{"compound": "tetragonal titanium vanadium silicide Ti2VSi2", "space_group": "P4/mbm, No. 127", "method": "PBEsol+DMFT", "largest long-lived d-shell local moment in the paramagnetic state [μB]": 0.316, "largest equal-time local magnetic moment of any d shell [μB]": 1.945, "effective mass enhancement": 1.268}